Formula  Symmetry  Case  Theory  N(E) within ~0.4 eV of E_F [states/eV per atom]
HfCoNiSi3  R3m  substitutional Al impurity at the Ni site (Al_Ni), 1 in 4  r²SCAN  0.383